With r2SCAN, we obtain for Nb5W (space group #65) a formation energy of -0.01 eV per atom.
With r2SCAN, we obtain for RuTm2Zn3 (space group #166) a formation energy of -0.46 eV per atom.
With HSE06+D3, we obtain for BLi3S3 (space group #62) a formation energy of -1.17 eV per atom.
Calculations on PrY3Zn2 (space group #123) with r2SCAN yield a formation energy of -0.26 eV per atom.
With r2SCAN, we obtain for C2GaHf4N (space group #194) (spin-paired calculation) a formation energy of -1.22 eV per atom.
With r2SCAN, we obtain for Zr2CuGeSi3 (space group Cmcm) a formation energy of -0.58 eV per atom.
Calculations on Cu3PS4 (space group Pmn21) with r2SCAN yield a formation energy of -0.37 eV per atom.
With r2SCAN, we obtain for Li4O5Os (space group #87) a formation energy of -1.82 eV per atom.
Calculations on GeSc2Te4 (space group #166) with r²SCAN+rVV10 yield a formation energy of -0.97 eV per atom.
Calculations on Sc2SnTe4 (space group #12) with r2SCAN yield a formation energy of -1.07 eV per atom.
With r2SCAN, we obtain for Ga3IrY3 (space group #12) a formation energy of -0.83 eV per atom.
Calculations on ClSTi (space group #59) with r²SCAN+rVV10 yield a formation energy of -1.79 eV per atom.
Calculations on Nd5AlTe4 (space group I4/m) with r²SCAN+rVV10 yield a formation energy of -1.46 eV per atom.
With r2SCAN, we obtain for Mo2O9Sr3 (space group #167) a formation energy of -2.74 eV per atom.
With r2SCAN, we obtain for Ni4ScZn (space group #216) a formation energy of -0.38 eV per atom.
Calculations on BaCdOTe (space group #186) with r2SCAN yield a formation energy of -1.75 eV per atom.
Calculations on GaLi3Mg4 (space group #166) with r²SCAN+rVV10 yield a formation energy of -0.12 eV per atom.
Calculations on CdNa2S4Sn (space group #82) with HSE06 yield a formation energy of -0.90 eV per atom.
With r2SCAN, we obtain for Ca2Pt6Si (space group #12) a formation energy of -0.91 eV per atom.
With r2SCAN, we obtain for Sc2Ni3Be (space group R-3m) a formation energy of -0.46 eV per atom.
Calculations on Ga3SnY4 (space group #44) with r2SCAN yield a formation energy of -0.78 eV per atom.
With HSEsol, we obtain for CdInSbTe (space group #25) a formation energy of -0.31 eV per atom.
With r2SCAN, we obtain for Pt3Y7 (space group #186) a formation energy of -0.89 eV per atom.
With r²SCAN+U, we obtain for CaMnGe2O6 (space group C2/c) a formation energy of -2.33 eV per atom.